Calculated properties

cubic In2O3, Ge diffusing interstitially, path: the lowest for long-range travel, charge +2 | DFT-r2SCAN (remark: a rival form or path lies close; not checked against measurements) | migration volume (positive if pressure raises the barrier): 3.6 Å³ | slope of the migration barrier with tensile biaxial strain in the (001) plane (minimum over orientations): -82 meV/% | slope of the migration barrier with tensile biaxial strain in the (001) plane (maximum over orientations): 47 meV/% | slope of the migration barrier with tensile strain under uniaxial stress along [110] (minimum over orientations): -103 meV/% | slope of the migration barrier with tensile strain under uniaxial stress along [110] (maximum over orientations): 49 meV/%
HfO2 in Pca2_1, B diffusing interstitially, path: the lowest for long-range travel along one line, charge +3 | DFT-HSE06 (remark: a rival form or path lies close; not checked against measurements) | migration volume (positive if pressure raises the barrier): -0.9 Å³ | slope of the migration barrier with tensile biaxial strain in the (001) plane: -5 meV/% | slope of the migration barrier with tensile strain under uniaxial stress along [100]: 3 meV/%